Calculated properties

VPd₆Au₅ intermetallic [Cmmm, orthorhombic] by DFT (r2SCAN) → V-projected spin moment magnitude from a calculation with spin-orbit coupling 1.72 Bohr magnetons